First-principles data

With r2SCAN+rVV10, we obtain for Sr3P4(010) on CaMg2N2(0001) an ideal work of separation (W_sep) of 0.640 J/m2, a minimum interfacial distance of 2.59 Å and a dipole-induced potential shift at the interface of -0.0282 eV.
With r2SCAN+rVV10, we obtain for Ni3S2(10-11) on Sn(110) an ideal work of separation (W_sep) of 1.37 J/m2, a minimum interfacial distance of 2.53 Å and a Φ(Ni3S2) − Φ(Sn) of 0.158 eV.
With r2SCAN+rVV10, we obtain for HfSe3(101) on GaAs(100) an ideal work of separation (W_sep) of 0.351 J/m2, a minimum interfacial distance of 2.43 Å and a dipole-induced potential shift at the interface of 0.692 eV.
With r2SCAN+rVV10, we obtain for Pnma LaAsTe(001) on Cmce Ba5Sb4(001) an ideal work of separation (W_sep) of 0.978 J/m2, a minimum interfacial distance of 3.17 Å and a dipole-induced potential shift at the interface of 1.46 eV.
With r2SCAN+rVV10, we obtain for FeS2(100) on ZnO(11-20) an ideal work of separation (W_sep) of 1.95 J/m2, a minimum interfacial distance of 2.15 Å and a dipole-induced potential shift at the interface of 0.0890 eV.
Calculations on Fm-3m TiN(100) on P42/mnm RuO2(100) with r2SCAN+rVV10 yield an ideal work of separation (W_sep) of 2.98 J/m2, a minimum interfacial distance of 1.82 Å and a Φ(TiN) − Φ(RuO2) of -2.86 eV.
With r2SCAN+rVV10, we obtain for AlP(110) on TlBr(110) an ideal work of separation (W_sep) of 0.856 J/m2, a minimum interfacial distance of 2.49 Å and a dipole-induced potential shift at the interface of 1.21 eV.
With r2SCAN+rVV10, we obtain for YP(100) on Cu(100) an ideal work of separation (W_sep) of 1.99 J/m2, a minimum interfacial distance of 2.42 Å and a Φ(YP) − Φ(Cu) of -0.601 eV.
With r2SCAN+rVV10, we obtain for Ti5Al2C3(0001) on MgGeAs2(100) (remark: this method failed a lab check: work of separation) an ideal work of separation (W_sep) of 3.53 J/m2.
With r2SCAN+rVV10, we obtain for CuAlTe2(110) on MgS(100) an ideal work of separation (W_sep) of 0.251 J/m2, a minimum interfacial distance of 2.39 Å and a dipole-induced potential shift at the interface of 1.29 eV.
With r2SCAN+rVV10, we obtain for Ca3BiN(100) on KI(100) an ideal work of separation (W_sep) of 0.455 J/m2, a minimum interfacial distance of 2.76 Å and a dipole-induced potential shift at the interface of 0.689 eV.
Calculations on P-3m1 MgBr2(0001) on R-3m RbLaSe2(10-14), fit 2 with r2SCAN+rVV10 yield an ideal work of separation (W_sep) of 0.206 J/m2, a minimum interfacial distance of 3.69 Å and a dipole-induced potential shift at the interface of -0.244 eV.
Calculations on P63/mmc CaIn2P2(0001) on Fddd RuAl2(001) with r2SCAN+rVV10 yield an ideal work of separation (W_sep) of 2.31 J/m2, a minimum interfacial distance of 2.70 Å and a dipole-induced potential shift at the interface of 0.127 eV.
With r2SCAN+rVV10, we obtain for ZnSe(110) on BaCu4S3(011) an ideal work of separation (W_sep) of 0.584 J/m2, a minimum interfacial distance of 2.30 Å and a dipole-induced potential shift at the interface of 0.118 eV.
With r2SCAN+rVV10, we obtain for NbB2(0001) on TaB2(0001), fit 3 an ideal work of separation (W_sep) of 6.52 J/m2, a minimum interfacial distance of 2.41 Å and a Φ(NbB2) − Φ(TaB2) of 1.53 eV.
Calculations on SrZrN2(10-14) on PbTe(110) with r2SCAN+rVV10 yield an ideal work of separation (W_sep) of 0.666 J/m2, a minimum interfacial distance of 2.29 Å and a dipole-induced potential shift at the interface of -1.54 eV.
Calculations on Fd-3m Bi2Sn2O7(110) on Pnma SrTa2O6(001) with r2SCAN+rVV10 yield an ideal work of separation (W_sep) of 1.19 J/m2, a minimum interfacial distance of 1.99 Å and a dipole-induced potential shift at the interface of 0.0622 eV.
Calculations on TmAu(110) on WC(11-20), fit 2 with r2SCAN+rVV10 yield an ideal work of separation (W_sep) of 3.84 J/m2, a minimum interfacial distance of 2.29 Å and a Φ(TmAu) − Φ(WC) of -1.26 eV.
With r2SCAN+rVV10, we obtain for Cr2AlC(0001) on Cu2CdGeTe4(110) (remark: this method failed a lab check: work of separation) an ideal work of separation (W_sep) of 2.85 J/m2.
With r2SCAN+rVV10, we obtain for P41212 Ti5Si4(001) on Pm-3m HfRu(100) an ideal work of separation (W_sep) of 4.83 J/m2, a minimum interfacial distance of 2.30 Å and a Φ(Ti5Si4) − Φ(HfRu) of 0.394 eV.
Calculations on Co2MnSi(110) on Bi2S3(100) with r2SCAN+rVV10 (remark: this method failed a lab check: work of separation) yield an ideal work of separation (W_sep) of 1.57 J/m2.
Calculations on Fm-3m Cu(111) on Pm-3m LaAlO3(110), fit 2 with r2SCAN+rVV10 (remark: this method failed a lab check: work of separation) yield an ideal work of separation (W_sep) of 1.12 J/m2.
With r2SCAN+rVV10, we obtain for NdHg(100) on Mg3P2(100) (remark: this method failed a lab check: work of separation) an ideal work of separation (W_sep) of 1.94 J/m2.
Calculations on InSb(110) on tetragonal HfO2(101) with r2SCAN+rVV10 yield an ideal work of separation (W_sep) of 0.580 J/m2, a minimum interfacial distance of 2.20 Å and a dipole-induced potential shift at the interface of 0.0284 eV.
With r2SCAN+rVV10, we obtain for NiO(100) on InP(100) an ideal work of separation (W_sep) of 1.05 J/m2, a minimum interfacial distance of 2.21 Å and a dipole-induced potential shift at the interface of -0.216 eV.
Calculations on YTaO4(010) on YNbO4(010) with r2SCAN+rVV10 yield an ideal work of separation (W_sep) of 2.09 J/m2, a minimum interfacial distance of 2.34 Å and a dipole-induced potential shift at the interface of 0.110 eV.
Calculations on Fm-3m Ag(110) on P-3m1 Ge2As2Te5(0001) with r2SCAN+rVV10 (remark: this method failed a lab check: work of separation) yield an ideal work of separation (W_sep) of 0.927 J/m2.
Calculations on LaMg(111) on Au(111), fit 2 with r2SCAN+rVV10 yield an ideal work of separation (W_sep) of 2.76 J/m2, a minimum interfacial distance of 2.71 Å and a Φ(LaMg) − Φ(Au) of -2.54 eV.
Calculations on YSe(100) on TiN(100) with r2SCAN+rVV10 yield an ideal work of separation (W_sep) of 0.811 J/m2, a minimum interfacial distance of 2.54 Å and a Φ(YSe) − Φ(TiN) of -0.0244 eV.
With r2SCAN+rVV10, we obtain for I4/mcm CuAl2(110) on P3221 SiO2(01-11) (remark: this method failed a lab check: work of separation) an ideal work of separation (W_sep) of 1.13 J/m2.
Calculations on Pnma Cr3C(001) on P63/mmc Hf(10-10) with r2SCAN+rVV10 yield an ideal work of separation (W_sep) of 5.61 J/m2, a minimum interfacial distance of 2.28 Å and a Φ(Cr3C) − Φ(Hf) of 0.705 eV.
Calculations on TiAl3(101) on PtSi(100) with r2SCAN+rVV10 yield an ideal work of separation (W_sep) of 3.67 J/m2, a minimum interfacial distance of 2.41 Å and a Φ(TiAl3) − Φ(PtSi) of -0.618 eV.